crystal & symmetry & case & theory & surface electron affinity [eV] \\
\hline
FeCr$_2$Se$_4$(0 0 1) surface & C2/m, No. 12 & top layer Se, then Cr, from the bulk band edges & HSE06 hybrid DFT & 4.45 \\
Y$_5$Ir$_2$O$_{12}$(0 0 1) surface & C2/m, No. 12 & top layer YO$_2$, then 2 O, from the bulk band edges & HSE06 hybrid DFT & 4.05 \\
Sr$_3$V$_2$O$_3$S$_4$(12-30) surface & P6$_3$, No. 173 & top layer Sr (out of Sr$_2$O), then O, S, O (out of OS), S (out of OS), VS, SrO (out of Sr$_2$O) and S, from the bulk band edges & HSE06 hybrid DFT & 2.45 \\